Computed values

the reaction Al(CH3)3* + MoO2I2* → Al(CH3)3I* + MoO2I* on Mo(110) by rev-vdW-DF2 (remark: this method missed its lab check; close to its periodic image, so may depend on the cell's size; only an estimate, as no saddle converged) -> barrier height from the separately adsorbed reactants 1.27 eV
reaction of Ir(acac)2* with H* to form Ir(acac)* and Hacac* on the Ir(211) surface, Hacac: acetylacetone (enol), acac: acetylacetonate by RPBE//rev-vdW-DF2 (remark: the path may rise further; a lower path, on which other bonds change too, may exist; the barrier may be far too high, as the path may not begin at the reactant's lowest pose; only an estimate, as no saddle converged) -> barrier height from the separately adsorbed reactants 2.45 eV
the reaction CH3CHC(C)O* + O* → CH2CHC(C)O* + OH* on Ru(10-15) by r2SCAN+rVV10//rev-vdW-DF2 (remark: the same calculation in rev-vdW-DF2 missed its lab check) -> barrier height from the separately adsorbed reactants 1.71 eV
the reaction cyclo[CCH2CH2CHCHCH2CH2CH]* + O* → cyclo[CCH2CH2CHCHCHCH2CH]* + OH* on Rh(211) by rev-vdW-DF2 (remark: this method missed its lab check; a lower path, on which other bonds change too, may exist) -> barrier height from the separately adsorbed reactants 1.52 eV